* monoclinic CuAgGeS2Te (Cm), (010) in-plane biaxial strain of +3%: mBJ calculated bandgap energy 0.7 eV
* orthorhombic LaInSe3 (Pnma): DD-RSH-CAM calculated bandgap energy 1.8 eV
* monoclinic Cu2CdSiS4 (Pc): HSE calculated bandgap energy 2.5 eV; vs experiment: Cu2CdSiS4 (wurtz-stannite, Pmn21): band gap 2.45 eV (300 K, indirect)
* tetragonal CsLiMgTe2 (I-4m2): GGA-PBEsol calculated bandgap energy 2.3 eV
* monoclinic Cs2CaCd2S4 (C2/m): HISS+SOC calculated bandgap energy 3.5 eV
* trigonal TaZrMoS6 (P3m1): HSE06+D3(BJ) calculated bandgap energy 0.0 eV
* trigonal Zr3SeTe5 (P3m1), (0001) in-plane biaxial strain of +0.8%: HSE06+D3(BJ) calculated bandgap energy 0.0 eV
* TaW2MoN4 (Pmm2): GGA-PBEsol calculated bandgap energy 0.0 eV